Calculated properties

According to HISS, Cl interstitial in 1:1:2 (In:Ga:Zn) amorphous In-Ga-Zn oxide (averaged over sites) (remark: a learned potential made the glass; not checked against measurements; a lower hop is often missed; one hop doesn't show how mobile it is) has a lowest energy barrier for one Cl jump between sites at charge state -1 of 1.60 eV.
According to HSE06 (relaxed in HSE06), interstitial O in amorphous In-Ga-Zn oxide (In:Ga:Zn = 2:1:3) (mean over sites) (remark: a learned potential made the glass; not checked against measurements; it may sooner change its charge at most sites; a lower hop is often missed) has a lowest single-hop barrier (charge 0, the O-O bond passes to another pair of O) of 1.53 eV.
At the DD-PBE0 level, H interstitial in 1:1:1 (In:Ga:Mg) amorphous In-Ga-Mg oxide (averaged over sites) (remark: a learned potential made the glass; not checked against measurements; in r2SCAN it would probably ionise first at some sites) shows a smallest activation energy for an elementary H jump between metal cations, charge state -1 of 0.89 eV.
According to HISS, interstitial H in amorphous In-Al oxide (In:Al = 2:1) (mean over sites) (remark: a learned potential made the glass; not checked against measurements; only 6 of 12 sites gave a value; in r2SCAN it would probably ionise first at most sites; a larger cell would probably lower r2SCAN's barrier at some sites) has a lowest elementary-step barrier for H leaving a metal to become a hydroxyl, charge -1 of 1.22 eV.
At the DD-PBE0 level, an interstitial H2 molecule in amorphous In-Ga-Zn oxide (In:Ga:Zn = 5:1:3) (mean over sites beside voids) (remark: a learned potential made the glass; not checked against measurements) shows a minimum Ea for one intersite jump of H2 (q = 0) of 1.07 eV.
According to HISS, oxygen vacancy in amorphous mixed In–Mg oxide, metal ratio In:Mg = 5:1 (averaged over sites) (remark: a learned potential made the glass; not checked against measurements) has an Ea,min (single vacancy hop, q = +2) of 0.66 eV.
According to HISS, interstitial chlorine in amorphous indium gallium oxide (In:Ga = 1:2) (averaged over sites) (remark: a learned potential made the glass; not checked against measurements; a lower hop is often missed; one hop doesn't show how mobile it is) has a lowest energy barrier for one Cl jump between sites at charge state -1 of 1.58 eV.
According to HISS, interstitial hydrogen in amorphous indium antimony oxide (In:Sb = 5:1) (averaged over sites) (remark: a learned potential made the glass; not checked against measurements) has a lowest barrier for a single proton hop to another O in the +1 charge state of 0.75 eV.